{"compound": "beta-gallium monosulfide", "space_group": "P6_3/mmc, hexagonal", "system": "sheared by +6.75% between the [11-20] and [1-100] axes", "method": "rev-vdW-DF2", "mean electron mass [electron masses]": 0.40}
{"compound": "Li2CdSiS2Se2", "space_group": "Pc", "method": "r²SCAN", "mean electron mass [electron masses]": 0.24}
{"compound": "C8H8Br4", "space_group": "P2_1/c, monoclinic", "system": "at p = 1 GPa", "method": "r²SCAN+SOC", "remark": "doubtful", "mean electron mass [electron masses]": 2.23}
{"compound": "Sr2TeSe2", "space_group": "I4/mmm, tetragonal", "system": "at p = 4 GPa", "method": "GGA-PBEsol", "mean electron mass [electron masses]": 0.31}
{"compound": "GaAl6NP6", "space_group": "Cm, monoclinic", "method": "r²SCAN", "mean electron mass [electron masses]": 0.56}
{"compound": "Ga7AlN8", "space_group": "Cm", "system": "at 8 GPa", "method": "mBJ", "mean electron mass [electron masses]": 0.27}
{"compound": "CaMgPH", "space_group": "R-3m, rhombohedral", "method": "GGA-PBEsol", "mean electron mass [electron masses]": 0.49}
{"compound": "K2NiF4-type rubidium tetrafluorozincate", "method": "r²SCAN", "mean electron mass [electron masses]": 0.49}
{"compound": "ZrSHCl", "space_group": "R3m", "method": "r²SCAN+D3(BJ)", "mean electron mass [electron masses]": 1.03}
{"compound": "CS2", "space_group": "P42/mnm", "system": "at 2 GPa", "method": "rVV10", "mean electron mass [electron masses]": 0.81}
{"compound": "C4H7BrINTe2", "space_group": "Cc, monoclinic", "system": "at p = 6 GPa", "method": "LDA", "mean electron mass [electron masses]": 1.50}
{"compound": "lead cadmium selenide (PbCd4Se5)", "space_group": "Imm2, orthorhombic", "system": "[001] axis strained uniaxially by -1.5%", "method": "TM", "mean electron mass [electron masses]": 0.70}
{"compound": "C7H5BrO2", "space_group": "P2_1, monoclinic", "method": "LDA", "mean electron mass [electron masses]": 4.12}
{"compound": "K4AuCuAsP", "space_group": "Cm", "system": "at 3 GPa", "method": "HSE", "mean electron mass [electron masses]": 0.34}
{"compound": "NaCdI3", "space_group": "R-3", "system": "+2% biaxial strain in the (0001) plane", "method": "GLLB-SC", "mean electron mass [electron masses]": 0.36}
{"compound": "C5RuSe5", "space_group": "C2/c, monoclinic", "system": "at p = 2 GPa", "method": "rVV10", "mean electron mass [electron masses]": 3.89}
{"compound": "AgInSiSe4", "space_group": "I-4, tetragonal", "method": "HSE", "mean electron mass [electron masses]": 0.20}
{"compound": "Al4B3P3As4", "space_group": "R3m, rhombohedral", "system": "[0001] axis strained uniaxially by -0.75%", "method": "SCAN", "remark": "doubtful", "mean electron mass [electron masses]": 0.21}
{"compound": "C12H8O2S", "space_group": "C2/c, monoclinic", "system": "at p = 0.5 GPa", "method": "GAM", "mean electron mass [electron masses]": 3.75}
{"compound": "Pb2H2Cl4", "space_group": "P2_1/c, monoclinic", "method": "HSE", "mean electron mass [electron masses]": 0.88}
{"compound": "C13H6S12", "space_group": "P-1, triclinic", "system": "at p = 0.5 GPa", "method": "rVV10", "mean electron mass [electron masses]": 2.08}
{"compound": "Ta-Ni-Ga compound TaNiGa", "space_group": "F-43m, cubic", "method": "GGA-PBEsol", "remark": "doubtful: the gap is so narrow that the bands may be inverted", "mean electron mass [electron masses]": 0.22}
{"compound": "C6H2Br2N2O", "space_group": "P2_12_12_1, orthorhombic", "method": "r²SCAN+rVV10", "mean electron mass [electron masses]": 4.43}
{"compound": "indium bismuth sulfide (In5BiS9)", "space_group": "Cm, monoclinic", "method": "r²SCAN+D3(BJ)", "mean electron mass [electron masses]": 0.52}
{"compound": "BaHfSb2O8", "space_group": "C2/m, monoclinic", "method": "r²SCAN", "mean electron mass [electron masses]": 0.48}
{"compound": "face-centered cubic Rn", "method": "LDA", "mean electron mass [electron masses]": 0.25}
{"compound": "C2H6N4Se2", "space_group": "P21/c", "system": "at 3 GPa", "method": "r²SCAN+D3(BJ)", "mean electron mass [electron masses]": 2.24}
{"compound": "Li-Ti-Ir-Sn compound LiTiIrSn", "space_group": "F-43m, cubic", "system": "using the LiHfIrSn cell parameters", "method": "GGA-PBEsol", "mean electron mass [electron masses]": 0.92}
{"compound": "LaCdPS", "space_group": "R-3m, rhombohedral", "system": "sheared by +5.4% between the [0001] and [1-100] axes", "method": "optB88-vdW", "mean electron mass [electron masses]": 0.18}
{"compound": "ordered Cd0.4Zn0.6S0.2Te0.8", "space_group": "R3m, rhombohedral", "method": "r²SCAN", "mean electron mass [electron masses]": 0.13}
{"compound": "Ca4Bi2O", "space_group": "I4/mmm", "system": "+3.6% shear strain between [001] and [100]", "method": "HLE16", "mean electron mass [electron masses]": 0.30}
{"compound": "Li2CuPS4", "space_group": "I-42m, tetragonal", "method": "HSE", "mean electron mass [electron masses]": 0.54}